[r²SCAN on a learned potential's paths] Sr2CuO3 (distrontium cuprate) (Immm), oxygen diffusion via vacancies, ion charge: -2, path: the easiest: barrier height for migration = 1.59 eV